Simulation summary

formula, symmetry, method, remark, formation energy per atom [eV/atom]
ordered PbTe₀.₅S₀.₅, P4/mmm, r²SCAN, -, -0.50
1T-TiSe₂, P3̄m1, TM, doubtful: it includes the strain energy of another functional's geometry, -1.18
Sr2ZrNbO6, Fm-3m, MACE-MPA-0 (machine-learned potential), -, -3.12
Nb2 Si4 Ta1 W4 Zr1, Amm2, PBEsol, -, -0.42
ordered PtReSe₂.₅Te₁.₅, P3m1, PET-OMat-S (machine-learned potential), doubtful: it includes the strain energy of another functional's geometry, 0.04
Nb1 O12 Ru1 Sr8, R3̄, PBEsol, -, -2.69
As1 C2 Cl4 N3, Cmcm, r²SCAN, doubtful: it includes the strain energy of another functional's geometry, -0.05
Mg6 S5 Se1, C222, PET-OMat-S (machine-learned potential), -, -1.39
Se7 Sn3 Te1 Ti1, Cm, r2SCAN+D3(BJ), -, -0.56
SrTiB4, P6/mmm, SOGGA, -, -0.49
As1 B7 P2 Sb4, R3m, PET-MAD-S 1.6 (machine-learned potential), -, 0.14
Au3 Sr1, R3̄m, r²SCAN, -, -0.58
Pd4AuCuSn4, Pm, PBEsol, -, -0.38
TaAlSi, P3112, HSE06, -, -0.41
Cd1 Pb1 Se3 Zn1, P3m1, PBEsol, -, -0.45
Fe1 Mn3 Ni4, I4/mmm, r2SCAN-L, doubtful: it includes the strain energy of another functional's geometry, -0.09